- ordered Sn0.2Si0.3Ge0.5 (space group R3m, no. 160): GGA-PBEsol lowest optical phonon at the zone centre (negative if imaginary) 36.68 cm⁻¹, mean lattice thermal conductivity at 300 K 21.97 W/(m K), lattice thermal conductivity across the c axis at 300 K 26.31 W/(m K), lattice thermal conductivity along the c axis at 300 K 13.27 W/(m K), mean lattice thermal conductivity at 300 K with a single isotope of each element 24.86 W/(m K)